Simulation summary

| compound | symmetry | system | theory | remark | result |
|---|---|---|---|---|---|
| Co2 Ge2 Sm1 | I4/mmm | - | r2SCAN | doubtful: it includes the strain energy of another functional's geometry | enthalpy of formation -0.49 eV per atom |
| CaPd4P2 | P42/mnm | (001) surface, 5.5 Å film | rev-vdW-DF2 | - | computed band-gap energy 0.00 eV |
| Hf1 S1 Se1 | C2/c | two-dimensional structure, 1-layer slab | HSE06+D3 | doubtful | electron effective mass 0.38 mₑ |
| Fe2 Si2 U1 | I4/mmm | - | r2SCAN | doubtful | enthalpy of formation -0.44 eV per atom |
| Rb2SrSn2Se4 | C2/m | - | r2SCAN | - | lattice parameter a 18.08 angstrom; lattice constant b 4.248 angstrom; cell length c 8.861 angstrom |
| Ba2SrPb2Nb4O15 | P3m1 | - | mBEEF | doubtful: it includes the strain energy of another functional's geometry | enthalpy of formation -2.83 eV per atom |
| In2 Ni6 Sb1 Sn1 | Pmm2 | neutral Ni-site vacancy (next to 2 In, 6 Ni, 2 Sb and 1 Sn), 30-atom simulation cell, with respect to the elemental phases | HSE06 | doubtful: it includes the strain energy of another functional's geometry | E_form -0.25 eV |
| Pd3Sn4 | P-1 | - | MACE-MPA-0 (machine-learned potential) | - | atomic volume 21.2 Å³ per atom |